Computed values

- orthorhombic Zr₃AlC(0 2 3) surface (Cmcm, #63): r²SCAN surface formation energy 1.98 J m-2
- trigonal MnAl₃ (P3̄m1, #164): r²SCAN volumetric mass density 3.81 g/cc, energy above the lowest-energy combination of other phases 19 meV atom⁻¹, cohesive energy Ec 3.71 eV atom⁻¹, Fermi-level density of states 0.37 per eV per atom; vs lab value: MnAl3 (phase not stated): density 3.896 g/cm³ (X-ray)
- Hg7Cd24SnSe32 (P-43m): HSE calculated energy band gap 0.43 eV
- Nb₂GaC MAX phase: r²SCAN B0 188 GPa